DFT results

O adatom on fcc Ir(100), one per surface cell, 118 Å² surface supercell by LAK + Boltzmann transport (remark: the same calculation in r2SCAN missed its lab check) → surface diffuseness 1 − p (0 = fully specular) 0.442, surface-scattering contribution to the resistivity–thickness product per surface, thick-film limit 3.32 μΩ cm nm, cross section for diffuse scattering per defect 20.8 Å², defect contribution to resistivity times film thickness, relative to the clean surface and normalized to 1 defect/nm² 1.56 μΩ cm nm
hcp Ru(10-10) roughened by a half-monolayer strip of its own atoms between two straight steps, cut with its top layer 0.78 Å above the next, steps about 12.8 Å apart, 69 Å² surface cell by r2SCAN + Boltzmann transport (remark: this method missed its lab check) → surface diffuseness 1 − p (0 = fully specular) 0.564, surface-scattering contribution to the resistivity–thickness product per surface, thick-film limit, averaged over current directions 3.82 μΩ cm nm, size-effect resistivity increase × thickness for one surface (thick film, J ∥ [1-210], J ∥ steps) 3.66 μΩ cm nm, surface-induced resistivity increment times thickness, Δρs·d, per surface (thick film, transport along [0001], perpendicular to the steps) 3.95 μΩ cm nm
single O adsorbate per surface cell on the (110) surface of CsCl-type RhAl, 100 Å² surface supercell by r2SCAN + Boltzmann transport (remark: this method missed its lab check on pure metals; a wider cell would probably scatter more) → surface diffuseness 1 − p (0 = fully specular) 0.330, surface-scattering contribution to the resistivity–thickness product per surface, thick-film limit, averaged over current directions 9.35 μΩ cm nm, Δρ·d per surface, thick-film limit, I ∥ [001] 11.17 μΩ cm nm, Δρ·d per surface, thick-film limit, I ∥ [1-10] 7.55 μΩ cm nm, cross section for diffuse scattering per defect 22.9 Å², defect contribution to resistivity times film thickness, relative to the clean surface and normalized to 1 defect/nm² 6.48 μΩ cm nm
fcc Cu(111) with one surface Cu vacancy per cell, 89 Å² surface supercell by r2SCAN + Boltzmann transport (remark: this method missed its lab check) → surface diffuseness 1 − p (0 = fully specular) 0.313, surface-scattering contribution to the resistivity–thickness product per surface, thick-film limit 3.65 μΩ cm nm, cross section for diffuse scattering per defect 10.1 Å², defect contribution to resistivity times film thickness, relative to the clean surface and normalized to 1 defect/nm² 1.18 μΩ cm nm
C-covered bcc Mo(110) (8.0 C/nm², random deposition followed by annealing), mean of 2 realizations, slab cross-section 112 Å² by r2SCAN + Boltzmann transport (remark: this method missed its lab check) → surface diffuseness 1 − p (0 = fully specular) 0.754, surface-scattering contribution to the resistivity–thickness product per surface, thick-film limit, averaged over current directions 7.94 μΩ cm nm, Δρ·d per surface, thick-film limit, I ∥ [001] 9.25 μΩ cm nm, Δρ·d per surface, thick-film limit, I ∥ [1-10] 6.63 μΩ cm nm
bcc W(110) roughened by a two-layer-high mound of about one monolayer of its own atoms, 114 Å² surface cell by r2SCAN + Boltzmann transport (remark: this method missed its lab check) → surface diffuseness 1 − p (0 = fully specular) 0.672, surface-scattering contribution to the resistivity–thickness product per surface, thick-film limit, averaged over current directions 9.76 μΩ cm nm, Δρ·d per surface, thick-film limit, I ∥ [001] 12.38 μΩ cm nm, Δρ·d per surface, thick-film limit, I ∥ [1-10] 7.16 μΩ cm nm
single Ir adsorbate per surface cell on the (110) surface of CsCl-type IrAl, 101 Å² surface supercell by r2SCAN + Boltzmann transport (remark: this method missed its lab check on pure metals; a wider cell would probably scatter more) → surface diffuseness 1 − p (0 = fully specular) 0.299, surface-scattering contribution to the resistivity–thickness product per surface, thick-film limit, averaged over current directions 13.00 μΩ cm nm, Δρ·d per surface, thick-film limit, I ∥ [001] 5.10 μΩ cm nm, Δρ·d per surface, thick-film limit, I ∥ [1-10] 20.65 μΩ cm nm, cross section for diffuse scattering per defect 5.2 Å², defect contribution to resistivity times film thickness, relative to the clean surface and normalized to 1 defect/nm² 2.24 μΩ cm nm
fcc Rh(111) with one adsorbed S atom per cell, 100 Å² surface cell by r2SCAN + Boltzmann transport (remark: this method missed its lab check) → surface diffuseness 1 − p (0 = fully specular) 0.790, surface-scattering contribution to the resistivity–thickness product per surface, thick-film limit 4.10 μΩ cm nm, cross section for diffuse scattering per defect 15.7 Å², defect contribution to resistivity times film thickness, relative to the clean surface and normalized to 1 defect/nm² 0.81 μΩ cm nm
D022 Al3Ti(112) under a thin melt-quenched TiN layer, surface cell of 110 Å², layer of 44 atoms/nm², ensemble average over 2 samples by r2SCAN + Boltzmann transport (remark: this method missed its lab check on pure metals; a learned potential made the layer; so thin a layer can crystallize, which makes the result depend on the cell) → surface diffuseness 1 − p (0 = fully specular) 0.889, surface-scattering contribution to the resistivity–thickness product per surface, thick-film limit, averaged over current directions 22.44 μΩ cm nm, Δρ·d per surface, thick-film limit, I ∥ [11-1] 26.48 μΩ cm nm, Δρ·d per surface, thick-film limit, I ∥ [1-10] 18.41 μΩ cm nm
fcc Ir(111) surface covered by a thin TaN layer quenched from the melt, surface cell of 102 Å², layer of 45 atoms/nm², ensemble average over 2 samples by PBEsol + SOC + Boltzmann transport (remark: the same calculation in r2SCAN missed its lab check; a learned potential made the layer) → surface diffuseness 1 − p (0 = fully specular) 0.760, surface-scattering contribution to the resistivity–thickness product per surface, thick-film limit 4.74 μΩ cm nm
Si-terminated fluorite CoSi2(210) with a flat, clean surface, primitive surface cell by PBEsol + Boltzmann transport (remark: the same calculation in r2SCAN missed its lab check on pure metals) → surface diffuseness 1 − p (0 = fully specular) 0.854, surface-scattering contribution to the resistivity–thickness product per surface, thick-film limit, averaged over current directions 14.50 μΩ cm nm, Δρ·d per surface, thick-film limit, I ∥ [001] 11.07 μΩ cm nm, Δρ·d per surface, thick-film limit, I ∥ [1-20] 17.87 μΩ cm nm, 1 - p, unrelaxed (0 for a specular surface) 0.825, resistivity increase due to surface scattering times film thickness, per surface, for thick films with specularity set to zero 16.98 μΩ cm nm
bare, step-free CsCl-type NiAl(111) surface with Al as the terminating layer, 1×1 surface unit cell by LAK + Boltzmann transport (remark: the same calculation in r2SCAN missed its lab check on pure metals) → surface diffuseness 1 − p (0 = fully specular) 0.794, surface-scattering contribution to the resistivity–thickness product per surface, thick-film limit 12.59 μΩ cm nm, 1 - p, unrelaxed (0 for a specular surface) 0.796, resistivity increase due to surface scattering times film thickness, per surface, for thick films with specularity set to zero 15.86 μΩ cm nm